compound & space group & system & method & formation energy [eV atom⁻¹] \\
\hline
Pt$_{3}$Nd$_{7}$H & P6$_{3}$mc & without spin polarization & r²SCAN & -0.80 \\
Sn$_{3}$Fe & Cmce & - & r²SCAN & 0.16 \\
BeCu$_{6}$Er$_{6}$Si$_{5}$ & P31m & - & r²SCAN & -0.63 \\
Ni$_{2}$ZrY & Pmn2$_{1}$ & - & r²SCAN & -0.40 \\
BaSrNiWO6 & F-43m & - & HSE & -2.50 \\
Nb$_{4}$Ti$_{4}$Sc$_{2}$NaN$_{11}$ & P$\bar{3}$m1 & - & r²SCAN & -1.66 \\
MoTi$_{8}$Hf$_{23}$O$_{64}$ & Cm & - & r²SCAN & -3.59 \\
HfRu$_{2}$Si & Fm$\bar{3}$m & - & r²SCAN & -0.86 \\
HgAg$_{3}$ & Amm2 & - & r²SCAN & 0.02 \\
SnRhLa & P$\bar{6}$2m & - & r²SCAN & -0.94 \\
Bi$_{7}$Li$_{6}$Te$_{14}$ & R$\bar{3}$ & - & r2SCAN+rVV10 & -0.54 \\
GaAl3N4 & P63mc & - & r²SCAN & -1.38 \\
Hf$_{7}$Ta$_{2}$HgGa$_{2}$C$_{6}$Bi$_{2}$ & R$\bar{3}$m & - & r2SCAN+rVV10 & -0.79 \\
RbGe$_{4}$BSe$_{10}$ & I$\bar{4}$ & - & r2SCAN+rVV10 & -0.39 \\
Co$_{8}$AgLi$_{7}$C$_{32}$O$_{32}$ & R3m & - & r²SCAN & -0.81 \\
PbTa7O19 & P-6c2 & - & r²SCAN & -2.91 \\